A free-standing [110] NW (diameter 0.8 nm) of tantalum arsenide (TaAs) [#109] (14 atoms per unit cell, composition Ta7As7) was studied in r2SCAN (remark: this method missed its lab check on elements' work functions; partly reconstructed from the ideal cut; counted from a Fermi level inside its gap), where its WF equals 4.54 eV.

Within rev-vdW-DF2//r2SCAN+rVV10, the clean Al(111) surface after uptake of 14.5 Cl atoms/nm² (A = 0.83 nm² per surface cell) (remark: a rebuilt layer, which a real surface needn't reach; r2SCAN+rVV10 missed its lab check on level shifts) is found to have a surface work function of 5.81 eV and a work-function difference, modified minus unmodified surface of 1.57 eV.

Within rev-vdW-DF2, atomic B adlayer on Ir(211) (lateral cell area: 1.09 nm²) is found to have a work function Φ at 0.9 nm⁻² of 5.57 eV, an average Bader charge per adsorbate at a coverage of 0.9 nm⁻² of 0.25 e, a work function Φ at 3.7 nm⁻² of 5.62 eV, an average Bader charge per adsorbate at a coverage of 3.7 nm⁻² of 0.28 e, a work function Φ at 5.5 nm⁻² of 5.58 eV and an average Bader charge per adsorbate at a coverage of 5.5 nm⁻² of 0.32 e.

Within rev-vdW-DF2, an adlayer of atomic F on Si-terminated TiSi(210) (axes b < c < a) (0.97 nm² cell) (remark: lies above a mixture of thinner and denser layers in rev-vdW-DF2) is found to have a work function Φ at 12.3 nm⁻² of 5.10 eV and an average Bader charge per adsorbate at a coverage of 12.3 nm⁻² of -0.83 e.